Computed values

Q: What does BEEF-vdW give for Pb3Zr5P (P63/mcm, no. 193)?
A: The density of states N(E) averaged over approximately EF ± 0.4 eV is 0.570 states/eV per atom.

Q: What does v2-sregTM give for Ni2Pt3Fe7 (P2/m, no. 10)?
A: The density of states N(E) averaged over approximately EF ± 0.4 eV is 0.773 states/eV per atom, the spin polarisation of the electronic states near the Fermi level is -46.78 % and the highest spin magnetic moment among all atomic sites is 2.792 Bohr magnetons.

Task: estimate the r2SCAN+rVV10 result for vanadium-site lead (Pb_V) (site 2 of 2) in MoTiV2S8 (Pmm2, no. 25) (on 1 of 4 sublattice sites).
Answer: density of states N(E) averaged over approximately EF ± 0.4 eV 0.428 states/eV per atom, spin polarisation of the electronic states near the Fermi level 30.35 %, net spin magnetization integrated over the cell 3.005 Bohr magnetons and highest spin magnetic moment among all atomic sites 1.067 Bohr magnetons

Task: estimate the r2SCAN meta-GGA result for Ir3Si (I4/mcm).
Answer: density of states N(E) averaged over approximately EF ± 0.4 eV 0.547 states/eV per atom

Task: estimate the GGA-PBEsol result for bismuth-site antimony (SbBi) in Bi3La8Te4Se (R-3m, no. 166) (on 1 of 6 sublattice sites).
Answer: density of states N(E) averaged over approximately EF ± 0.4 eV 0.552 states/eV per atom

Task: estimate the vdW-DF-C09 result for Pb substituting for Cu in T′-La2CuO4 (I4/mmm) (1 in 5).
Answer: density of states N(E) averaged over approximately EF ± 0.4 eV 0.115 states/eV per atom

Q: What does HSE06+D3(BJ) give for sulfur-site bismuth (BiS) (site 2 of 6) in WNbS3Se (P3m1, no. 156) (on 1 of 24 sublattice sites) (remark: doubtful: the cells may differ in a second way, such as a distortion that only some of them made, so their differences needn't come from the stated change)?
A: The density of states N(E) averaged over approximately EF ± 0.4 eV is 0.325 states/eV per atom.

Q: What does SOGGA give for cobalt-site copper (CuCo) in Al4Ni3Co (Pmmm, no. 47) (on 1 of 4 sublattice sites)?
A: The density of states N(E) averaged over approximately EF ± 0.4 eV is 0.489 states/eV per atom.

Q: What does DFT-LDA give for substitutional palladium (PdMo) in bcc molybdenum (on 1 of 32 sublattice sites) (remark: doubtful)?
A: The density of states N(E) averaged over approximately EF ± 0.4 eV is 0.715 states/eV per atom.

Q: What does HSE06+D3(BJ) give for Ni2Se3S (C2/m, no. 12)?
A: The density of states N(E) averaged over approximately EF ± 0.4 eV is 0.335 states/eV per atom.

Q: What does GGA-PBEsol give for Ru substituting for Rh in Rh2Pd (I4/mmm) (1 in 18)?
A: The density of states N(E) averaged over approximately EF ± 0.4 eV is 1.544 states/eV per atom.

Q: What does r2SCAN meta-GGA give for vanadium-site bismuth (Bi_V) in CV2 (P-3m1, no. 164) (5.56% Bi substitution)?
A: The density of states N(E) averaged over approximately EF ± 0.4 eV is 0.514 states/eV per atom.

Task: estimate the v2-sregTM result for a neutral tin antisite on the zirconium site (SnZr) in MoZr2SnS8 (C2/m, no. 12) (supercell of 24 atoms).
Answer: density of states N(E) averaged over approximately EF ± 0.4 eV 0.368 states/eV per atom

Q: What does SOGGA give for V3Ti5C2N2 (Cm, no. 8)?
A: The density of states N(E) averaged over approximately EF ± 0.4 eV is 0.585 states/eV per atom.

Task: estimate the HSEsol result for a neutral missing chromium atom (VCr) (site 3 of 3) in Cr3WNb4N4 (P4mm, no. 99) (supercell of 48 atoms).
Answer: density of states N(E) averaged over approximately EF ± 0.4 eV 0.271 states/eV per atom

Task: estimate the N12 result for Cu4La2MgSi3 (C222, no. 21).
Answer: density of states N(E) averaged over approximately EF ± 0.4 eV 0.455 states/eV per atom